First-principles data

According to DFT-LDA, a (100)-cut slab of YInGaN3 (thickness t ≈ 11 Å (ordered-cell indices)) has an electron affinity of 4.80 eV.
At the rigid-ion Morse (force field) level, ZrSnO4 (I-4m2) (remark: doubtful: it relaxed to a cell whose proportions differ from the given one's by over 8%) shows a volume of 13.8 Å³ per atom.
According to optB86b-vdW, Y2Rh2Zn (010) (Immm) (11.6 Å thick film) has a density of states within about 0.2 eV of the Fermi level of 0.574 states/eV per atom.
At the HSE06 hybrid DFT level, In3P2Sb (110) (Cmc2_1) (8.4 Å thick film) shows a calculated band gap of 1.90 eV.
According to r2SCAN meta-GGA, a (001)-cut slab of Al5Se8 (slab thickness of about 10 Å) has a work function of 5.95 eV.
At the HISS level, GaAlS3 (010) (Pnma) (7.1 Å thick film) (remark: doubtful: it includes the strain energy of another functional's geometry) shows a surface energy of 0.45 J/m².
At the r2SCAN meta-GGA level, CrRu5 (P1) shows a calculated band gap of 0.00 eV.
According to PET-MAD-S 1.6 (machine-learned potential), Hf2Zr2GaSi (C2) has an energy of formation of -0.66 eV per atom.